Q: What does r2SCAN on HSE06 geometries give for a substitutional lanthanum impurity at the hafnium site adjacent to a substitutional lanthanum impurity at the hafnium site (La_{Hf}–La_{Hf}) in zircon-type hafnium silicate (charge -1, spin 1/2, about C2h symmetry, nucleus: O with 1 Si at 1.62 Å and 2 Hf at 2.06 to 2.33 Å, 6.27 Å from the atom with the most spin, mean of 2 alike) (remark: in a test radical the isotropic part was over 25% off the all-electron value)?
A: The ¹⁷O isotropic hyperfine coupling constant is -4.46 MHz and the anisotropic ¹⁷O hyperfine coupling constant b (A∥ = a + 2b) is -4.58 MHz.

Q: What does LDA give for 6-layer MoS2 in the AbA CaC AbA BcB AbA BcB stacking sequence (sites lettered from the bottom, anions in capitals) (remark: not checked against measurements; the LDA lacks long-range dispersion)?
A: The binding energy per interface between layers is 12.55 meV/Å².

Q: What does r2SCAN on HSE06 geometries give for the hydrogen interstitial adjacent to a substitutional fluorine impurity at the oxygen site (H_{i}–F_{O}) in ferroelectric orthorhombic hafnia (charge -1, spin 1/2, on the O site with 3 Hf at a mean 2.10 Å, about C1 symmetry, nucleus: O with 3 Hf at 2.04 to 2.14 Å and 1 H at 2.31 Å, 2.14 Å from the atom with the most spin) (remark: this charge is never the stable one; the electron may be partly the host's own; in a test radical the isotropic part was over 25% off the all-electron value)?
A: The ¹⁷O isotropic hyperfine coupling constant is -18.8 MHz and the anisotropic ¹⁷O hyperfine coupling constant b (A∥ = a + 2b) is -5.83 MHz.

Q: What does rev-vdW-DF2 give for the band of the bend of SH bonded to Mo (one mode per cell) at the reacting site after the step O-MoCl4* + H2S → O-MoCl3(SH)* + HCl (earlier: MoCl5 binds at O-H and loses Cl as HCl) on Q³ α-cristobalite SiO2(101) surface (4.9 SiOH nm⁻²) (1.6 nm² cell) (remark: not checked against measurements; the product may have lower forms)?
A: The infrared intensity per cell for polarization perpendicular to the surface is 1.3 km/mol.

Task: estimate the r2SCAN+rVV10//rev-vdW-DF2 result for the reaction Ni(CO)4* → Ni(CO)3* + CO* on Ni/Si-terminated NiSi(111) precovered with 2.6 N(CH3)2 per nm² (1.16 nm² cell) (remark: the same calculation in rev-vdW-DF2 missed its lab check on clean surfaces' barriers; the layer rearranges into a higher form than its reference, and a lower one may exist).
Answer: Ea from the adsorbed reactant 0.11 eV

Task: estimate the r2SCAN+rVV10 result for a Hf atom (bonded to 4 N, and to 2 Ge of the surface) of intact adsorbed Hf(NMe2)4 on pristine Si0.5Ge0.5(100) with buckled dimers in a p(2×2) arrangement (coverage 0.82 per nm²) (remark: one random arrangement of the alloy; a bond of the surface opens).
Answer: smallest bond length d(Hf–N) 2.04 Å, distance from Hf to its farthest bonded N neighbor 2.36 Å, shortest Hf–Ge bond length to the surface 2.98 Å, d_max(Hf–Ge_surf) 3.04 Å and height relative to the topmost heavy atom of the surface before adsorption 1.8 Å

Task: estimate the binary-encounter-Bethe (BEB) theory on G0W0 levels//ωB97X-D3(BJ) result for gaseous Al(SH)2 (name: bis(sulfanyl)aluminium) (remark: not checked against measurements).
Answer: 70 eV total electron ionisation (EI) cross-section 12.0 Å², 100 eV total electron ionisation (EI) cross-section 11.0 Å², 200 eV total electron ionisation (EI) cross-section 7.97 Å², 500 eV total electron ionisation (EI) cross-section 4.37 Å² and 1000 eV total electron ionisation (EI) cross-section 2.57 Å²

Q: What does r²SCAN give for an O atom (bonded to 2 Ga at 1.79 to 1.83 Å) in Ga2O3 with an amorphous structure (defect-free, quenched sample 5) (remark: such values missed their lab check; a learned potential made the glass)?
A: The ¹⁷O C_Q is 5.49 MHz and the EFG tensor asymmetry is 0.86.

Task: estimate the DD-PBE0 on HSE06 geometries result for a vacant magnesium site adjacent to a substitutional titanium impurity at the magnesium site (Va_{Mg}–Ti_{Mg}) in magnesium oxide (Fm-3m) (charge +2, spin 1, about C2v symmetry, nucleus: Mg with 6 O at 2.06 to 2.13 Å, 2.13 Å from the atom with the most spin) (remark: HSE06, which gave the structure, may spread the hole too far; the isotropic part lacks core polarization).
Answer: isotropic hyperfine constant a(²⁵Mg) 1.80 MHz and ²⁵Mg axial hyperfine parameter b (A∥ = a + 2b) 0.11 MHz

Q: What does HSE06-D3(BJ) on r2SCAN+rVV10 geometries give for a bilayer of α-In2Se3-type In2S3 (fourfold side down) on α-In2Se3-type In2S3 (fourfold side up) in AcBbA AbBcA stacking (at +4% biaxial strain, sites lettered from the bottom, anions in capitals) (remark: not checked against measurements; sensitive to the layer spacing, which this method didn't relax)?
A: The interlayer sliding energy measured from the AcBbA BcCaB registry is 161.13 meV per unit cell.

Q: What does HSE give for a substitutional fluorine impurity (F_O) in amorphous InGaZnO4 (remark: a learned potential made the glass; not checked against measurements)?
A: The O vacancy filling energy standard deviation across sites (½F2 as the source, initial charge +2, final charge +1, Fermi energy at the CBM) is 0.41 eV.

Task: estimate the B3LYP-D4/C-PCM result for the second transition state in the aqueous oxidation of the Ge-Ge bond of Ge(OH)F2-GeH3 (a cluster model of germanium) by H2O2 (3 further explicit waters, etchant at 1 mol/L, multistep oxidation; at this point: H transfer).
Answer: Ge-Ge bond distance (bond to the leaving group) 4.994 Å and abs(ν_imag) 589 cm-1

Q: What does r2SCAN on r2SCAN+rVV10 geometries give for an unsupported (101) nanosheet comprising 8 cationic layers of orthorhombic Pca21-ZrO2 (polar axis c, with 3 × (O replaced by 2 F) on each face per 37 Å² cell) (remark: not checked against measurements; it may have no barrier to the lower form; only metastable)?
A: The E_vac at the face with positive polarisation charge referenced to E_vac at the face with negative polarisation charge is -1.28 eV.

Q: What does DD-r2SCAN give for Ge on B's site in cubic BAs (F-43m) (net spin 0 μB at charge +1 and 1 μB at charge 0) (remark: such values missed their lab check)?
A: The vertical luminescence energy for conduction-band electron capture, initial defect charge +1 is 0.06 eV, the vertical absorption energy for exciting an electron from the defect at charge 0 to the conduction band is 0.11 eV, the Eem^vert (h⁺ capture, initial q = 0) is 1.77 eV and the vertical hole photoionization energy of the defect in charge state +1 is 1.82 eV.

Task: estimate the PBE0-D3(BJ)//ωB97X-D3(BJ) result for the gas-phase dissociative ionization e⁻ + CoCp(NMe3) → CoCp⁺ + NMe3 + 2 e⁻ (remark: not checked against measurements).
Answer: thermochemical threshold Eth(0 K) 8.01 eV

Task: estimate the r2SCAN ΔSCF on r2SCAN+rVV10 geometries result for a C atom (bonded to 2 H and 2 C, and to W of the surface) of intact adsorbed butanal on clean W(110) surface (coverage 0.88 per nm²) (remark: not checked against measurements).
Answer: core-level C 1s binding-energy shift (relative to C bonded to 2 H and 2 C in gaseous butanal, 1.50 and 1.52 Å from its heavy neighbours, after adding the adsorbate-free surface's work function) -1.08 eV, initial-state part of the C 1s shift (relative to C bonded to 2 H and 2 C in gaseous butanal, 1.50 and 1.52 Å from its heavy neighbours, after adding the adsorbate-free surface's work function) 1.75 eV and final-state (screening) part of the C 1s shift (relative to C bonded to 2 H and 2 C in gaseous butanal, 1.50 and 1.52 Å from its heavy neighbours, after adding the adsorbate-free surface's work function) -2.83 eV

Task: estimate the r2SCAN+rVV10 with HSE06 band edges + a hydrogenic model with r2SCAN's band mass result for As on Te's site in Bi3SbTe6 (R-3m) (an ordered alloy, on the 6c site with 3 Bi neighbours at a mean 3.07 Å) (remark: spin-orbit coupling matters here, and is left out; this method missed its lab check).
Answer: ε(0/-1) − Ev 0.00 eV and Ec − ε(0/-1) 0.70 eV

Task: estimate the HISS result for interstitial oxygen near the interface of SiO2 on Si3N4 (1.5 Å into the amorphous Si3N4 from interface 2, bonded to 3 Si at charge +2, bonded to 2 Si at charge -2, Fermi level at the VBM of amorphous Si3N4, against O2 molecules) (remark: one site in one model; includes a wider rearrangement of the stack; the defect moves or rebonds away from this site; not checked against measurements).
Answer: ΔEf, charge state +2 -1.18 eV and ΔEf, charge state +1 -1.03 eV

Q: What does harmonic transition-state theory on optB88-vdW//rev-vdW-DF2 give for the reaction RuCp2* → Ru(cyclo[CCHCHCHCH])(Cp)* + H* on Al-terminated RuAl(100) precovered with 16.1 H per nm² (1.61 nm² cell) (remark: the same calculation in rev-vdW-DF2 missed its lab check on clean surfaces' barriers; the barrier may be too high, as the path starts above the reactants' lowest state; the barrier may be too low, as DFT didn't follow the whole path; may be too fast, as any rise to the separated fragments isn't counted)?
A: The log₁₀ of the forward rate constant kf (s⁻¹) at 200 °C is 3.8, the log₁₀ of the forward rate constant kf (s⁻¹) at 300 °C is 5.3 and the log₁₀ of the forward rate constant kf (s⁻¹) at 400 °C is 6.4.

Task: estimate the PBEsol on r2SCAN geometries result for V migration by the vacancy mechanism in Ni2Al3 (P-3m1) (on Al's site, paired with a vacancy of Al, rich limits set by the pure elements or spontaneous vacancies, ignoring other compounds) (remark: the same calculation in r2SCAN missed its lab check; an upper bound; diffusion in real samples may be far faster).
Answer: activation energy of diffusion with equilibrium vacancies, Ni-rich 2.74 eV and activation energy of diffusion with equilibrium vacancies, Al-rich 3.77 eV

Task: estimate the LC-ωPBE-D3(BJ)/SMD//B3LYP-D4 result for hydrolysis of the Ta–O bond in the Ta2O5 cluster model TaO(OH)2-OTaO(OH)2 by H2O in aqueous solution (1 further explicit water, in pure water, hydrolysis) (remark: this method missed its lab check; in ωB97M-V/SMD it lies below a neighboring minimum, so is no barrier from that side; includes the metal's uptake of water; the metal may hold too few waters; forms with a further bridge, which can be much lower, were left out).
Answer: ΔG(separated reactants → TS) at 25 °C for Ta–O rupture 12.7 kJ/mol

Q: What does r2SCAN+rVV10 give for the band of the skeletal bend at CH bonded to two C, Pt and Ru (the lower in wavenumber of 2 such; one mode per cell) at the reacting site after the step Pt(MeCp)Me3 → C9H15Pt* + H* (Pt(MeCp)Me3 dissociates at a C-H bond of the ring's methyl) on clean Ru(0001) surface (1.0 nm² cell) (remark: the product may have lower forms)?
A: The contribution of the assigned motion to the band is 60 %.

Q: What does r2SCAN with HSE06 band edges give for the gold interstitial (Au_{i}) in Al7BN8 (Cm) (an ordered alloy, in the growth that favours it most, with chemical potentials relative to the elements of 0 eV for Au) (remark: a lower state may be missing; not checked against measurements)?
A: The charge-state -4 formation energy (EF at the VB maximum) is 24.61 eV and the ΔHf (EF = E_VBM + Eg/2) is 4.68 eV.

Task: estimate the r2SCAN+rVV10//rev-vdW-DF2 result for H2* → 2 H* on the Al-terminated (100) surface of NiAl (remark: not checked against measurements).
Answer: reaction energy relative to isolated adsorbed species, without coadsorbate interactions -1.13 eV

Task: estimate the PBEsol on r2SCAN+rVV10 geometries result for a shorted capacitor of polar (Pca21) Hf0.5Zr0.5O2 (001) between RuAl(110) electrodes (8 cation planes thick, ordered alloy, CsCl-type RuAl strained to fit the film, abrupt single-domain model, polarization counted from cubic fluorite, with 1/2 O removed and 1/2 N added for each outermost cation at its top interface, polarized toward the top interface) (remark: not checked against measurements; includes any change in the interface's reconstruction).
Answer: energy change from the stoichiometric interface (relative to O2 and N2 at 0 K, uncorrected) 2.25 eV per O replaced

Q: What does r²SCAN give for vacancy-mediated tin diffusion in hafnium carbide (Fm-3m) (on Hf's site, paired with a vacancy of Hf)?
A: The QB(Sn, TS) from Bader charge analysis is 1.18 e, the μ(Sn) at the transition state is 0 Bohr magnetons, the relaxation volume at the saddle point is 7.4 Å3 and the minimum Sn-C distance at the transition state is 2.20 Å.

Q: What does HSE give for antisite carbon on the silicon sublattice adjacent to a substitutional aluminum impurity at the silicon site (C_{Si}–Al_{Si}) in 3C-silicon carbide (F-43m) (3C polytype, charge 0, spin 1/2, about Cs symmetry, nucleus: Si with 4 C at 1.88 to 1.93 Å, 3.31 Å from the atom with the most spin, mean of 2 alike) (remark: the isotropic part lacks core polarization)?
A: The ²⁹Si a_iso is 4.93 MHz and the b(²⁹Si) (A∥ = a + 2b) is -0.25 MHz.

Q: What does HSE06 on r2SCAN geometries give for a Zn atom (bonded to 5 O at 2.04 to 2.16 Å) in a-InGaZnO (In:Ga:Zn = 2:1:3) (defect-free, quenched sample 6) (remark: such values missed their lab check; a learned potential made the glass)?
A: The C_Q (e²qQ/h) of ⁶⁷Zn is 17.4 MHz.

Q: What does r2SCAN on r2SCAN+rVV10 geometries give for an N atom (bonded to 2 C and Al) of intact adsorbed Al(NMe2)3 on bare Ir(111) (coverage 0.98 per nm²)?
A: The Bader charge on N in the ground state is -1.48 e, the q_Bader(N) with the core hole (hole charge included) is -1.28 e and the change in adsorbate Bader electron population from the ground state to the core-hole state (overestimates electron transfer) is 0.51.

Q: What does RPBE//rev-vdW-DF2 give for the reaction Si2H6* → SiH3SiH2* + H* on Si-terminated TaSi2(10-12) precovered with 11.8 Si per nm² (1.53 nm² cell) (remark: the reactant is unbound in this method, so this means little)?
A: The Ea from the adsorbed reactant is 0.73 eV.

Task: estimate the RPBE//rev-vdW-DF2 result for the reaction TiCpCl3(g) + 7/2 SiH3N(CH3)2(g) → TiSi2(s) + 7/2 CH3NCH2(g) + 3/2 SiCl2(g) + 5/2 C2H2(g) + 7 H2(g) (remark: this method missed its lab check, putting depositions too far uphill).
Answer: reaction energy from total electronic energies 11.71 eV, Gibbs reaction energy at 200 °C, all gases at 1 bar each 4.13 eV, Gibbs reaction energy at 300 °C, all gases at 1 bar each 2.79 eV and Gibbs reaction energy at 400 °C, all gases at 1 bar each 1.43 eV

Q: What does HSE06 ΔSCF on r2SCAN+rVV10 geometries give for a Mo atom (in Cl3Mo; bonded to 3 Cl, and to 3 Si of the surface) of reacted MoCl5 (split into Cl3Mo (on Si) and 2 × Cl (on Si)) on unpassivated silicon (100) in the p(2×2) tilted-dimer structure (coverage 0.85 per nm²) (remark: not checked against measurements; other products may be lower; about the mean of a spin-split line; less sure for a transition metal in a compound)?
A: The Mo 3d5/2 binding energy shift referenced to Mo bonded to 6 C in gaseous molybdenum hexacarbonyl is -1.28 eV.